Computed values

[r²SCAN+rVV10] perovskite CaTiO3 with 3 Zr for Ti in 8 formula units, one quasi-random cell, stress-free, space group P1 (remark: not checked against measurements): ECN of Zr = 6, maximum Zr displacement from the ideal position = 0.02 angstrom, average distance from Ti to its bonded neighbors = 1.956 angstrom, minimum bond length around Ti = 1.864 angstrom, ECN of Ti = 5.6, maximum Ti displacement from the ideal position = 0.13 angstrom